Simulation summary

According to binary-encounter-Bethe (BEB) theory on G0W0 levels//ωB97X-D3(BJ), gaseous CuBr (name: copper monobromide) (remark: not checked against measurements) has a total electron impact ionisation cross-section at 10 eV of 0.0919 Å², a total electron impact ionisation cross-section at 12 eV of 0.651 Å², a total electron impact ionisation cross-section at 15 eV of 1.73 Å², a total electron impact ionisation cross-section at 20 eV of 3.18 Å², a total electron impact ionisation cross-section at 30 eV of 5.15 Å² and a total electron impact ionisation cross-section at 50 eV of 6.93 Å².